[Boltzmann equation in r2SCAN+U] tetragonal La438 (No. 139) (remark: without scattering by spins): r2SCAN+U Boltzmann-transport phonon thermal conductivity anisotropy factor (highest/lowest direction) at T = 300 K = 1.87, minimum over directions of the lattice thermal conductivity κ_l at 300 K from Boltzmann transport using r2SCAN with a Hubbard U correction = 3.25 W/m-K, κ_l,avg at T = 300 K from r²SCAN+U = 5.14 W/m-K